{"formula": "clean (0001) surface of ruthenium", "case": "inhibitor layer of 2,2,6,6-tetramethyl-3,5-heptanedione (enol) (bound by Hthd → C11H19O2* + ½ H2), 1.57 nm² supercell, coverage of 0.6 molecules/nm²", "xc": "r2SCAN+rVV10", "covered area fraction (van der Waals spheres)": 0.37, "largest pinhole diameter [angstrom]": 7.2, "mean top-atom height of the adsorbed molecules above the surface [angstrom]": 5.2}